DFT results

Compound, Symmetry, Case, Theory, Theoretical VBM–CBM gap [eV], experimental value
InGa2P3, I-4m2, +2.4% biaxial strain in the (001) plane, HSE, 1.79, -
Bi2O2S, Pnnm, at 16 GPa, B1WC, 1.54, -
dicobalt nitride, Pnnm, sheared by +3.6% between the [001] and [100] axes, PBEsol+DMFT, 0.00, -
Sr₂Ag₈ZnHg, P6̄m2, -, BLYP, 0.00, -
ordered Mg₀.₇₅Zn₀.₂₅O, R3̄m, "+1.6% [11̄00] uniaxial strain, lateral dimensions fixed", HSE, 5.04, -
NaYAs₂O₇, C2, -, optB88-vdW, 3.87, -
B₃AlP₂Sb₂, P3m1, -, GGA-PBEsol, 0.00, -
AgCu2AlS4, I-42m, -, PBEsol+DMFT, 0.00, -
Mg2CdO3, P-3m1, at 2 GPa, HSE12, 4.23, -
ScInS₂, P6₃/mmc, -, r²SCAN, 0.67, -
zirconium digermanide, Cmcm, -, HSE, 0.00, "band gap = 0 eV (oC12 (ZrSi2), a metal, no gap)"
ordered Cd₀.₂₅Zn₀.₇₅Te, Pmm2, -, HSE, 1.90, -